Computed values

With r²SCAN, initial state alone, we obtain for hexagonal AlBS3 in #173 (element: S) a mean initial-state estimate of the S 2p3/2 binding energy of 159.97 eV and a range of the initial-state estimates of S 2p3/2 over the sites of 0.95 eV.